DFT results

KNaTeO3 (space group No. 147) was studied in Meep, on r2SCAN with the gap of HSE06, where its efficiency of one zone of a flat lens at a wavelength of 532 nm equals 16.1 %.
scheelite-type barium molybdate (space group No. 88) was studied in Meep, on r2SCAN with the gap of HSE06, where its efficiency of one zone of a flat lens at a wavelength of 532 nm equals 24.7 %.
Within Meep, on r2SCAN+rVV10 with the gap of HSE06, Ca2SnO4 (space group Pbam) is found to have an efficiency of one zone of a flat lens at a wavelength of 532 nm of 20.6 %.
Ca3N2 (space group R-3c) was studied in Meep, on r2SCAN with the gap of HSE06, where its efficiency of one zone of a flat lens at a wavelength of 532 nm equals 32.3 %.
Within Meep, on r2SCAN+rVV10 with the gap of HSE06, Mg3CdSe4 (space group P-43m) is found to have an efficiency of one zone of a flat lens at a wavelength of 532 nm of 45.7 %.
Within Meep, on r2SCAN+rVV10 with the gap of HSE06, Te3SeO8 (space group No. 2) is found to have an efficiency of one zone of a flat lens at a wavelength of 532 nm of 42.8 %.
Within Meep, on r2SCAN+rVV10 with the gap of HSE06, Cu2SiTe3 (space group No. 9) is found to have an efficiency of one zone of a flat lens at a wavelength of 532 nm of 10.1 %.
orthorhombic perovskite cadmium titanate (space group No. 62) was studied in Meep, on r2SCAN with the gap of HSE06, where its efficiency of one zone of a flat lens at a wavelength of 532 nm equals 57.9 %.
Within Meep, on r2SCAN with the gap of HSE06, Ba3Si2B6O16 (space group No. 2) is found to have an efficiency of one zone of a flat lens at a wavelength of 532 nm of 12.5 %.
Within Meep, on r2SCAN with the gap of HSE06, Ba2Cu2O3 (space group No. 12) is found to have an efficiency of one zone of a flat lens at a wavelength of 532 nm of 28.9 %.
CaBi4O9 (space group No. 13) was studied in Meep, on r2SCAN with the gap of HSE06, where its efficiency of one zone of a flat lens at a wavelength of 532 nm equals 61.6 %.
Sr4Zr3TiO12 (space group P4/mmm) was studied in Meep, on r2SCAN with the gap of HSE06, where its efficiency of one zone of a flat lens at a wavelength of 532 nm equals 29.7 %.
Within Meep, on r2SCAN+rVV10 with the gap of HSE06, chalcopyrite BeSiAs2 (space group I-42d) is found to have an efficiency of one zone of a flat lens at a wavelength of 532 nm of 83.7 %.
calcium metaborate-I was studied in Meep, on r2SCAN+rVV10 with the gap of HSE06, where its efficiency of one zone of a flat lens at a wavelength of 532 nm equals 11.3 %.
tellurium trioxide (space group No. 167) was studied in Meep, on r2SCAN with the gap of HSE06, where its efficiency of one zone of a flat lens at a wavelength of 532 nm equals 35 %.
SrCaTi2O6 (space group Cmcm) was studied in Meep, on r2SCAN with the gap of HSE06, where its efficiency of one zone of a flat lens at a wavelength of 532 nm equals 47.4 %.
Ba2GeS4 (space group No. 62) was studied in Meep, on r2SCAN with the gap of HSE06, where its efficiency of one zone of a flat lens at a wavelength of 532 nm equals 46.7 %.
Within Meep, on r2SCAN with the gap of HSE06, tetragonal calcium titanate perovskite is found to have an efficiency of one zone of a flat lens at a wavelength of 532 nm of 47.3 %.
Within Meep, on r2SCAN with the gap of HSE06, strontium bismuth titanate (space group No. 36) is found to have an efficiency of one zone of a flat lens at a wavelength of 532 nm of 51.5 %.
Within Meep, on r2SCAN with the gap of HSE06, KNa2BN2 (space group No. 139) is found to have an efficiency of one zone of a flat lens at a wavelength of 532 nm of 16.3 %.